Calculated properties

β-MoSi2 (P6_222, #180); r2SCAN; highest polar LO phonon frequency 463 cm⁻¹
SbF5 (C2/c, #15); r2SCAN and r2SCAN+rVV10; highest polar LO phonon frequency 749 cm⁻¹
Ba3Te2O9 (P6_3/mmc, #194); r2SCAN; highest polar LO phonon frequency 759 cm⁻¹
BaAg2GeF8 (P2/m, #10); r2SCAN; highest polar LO phonon frequency 635 cm⁻¹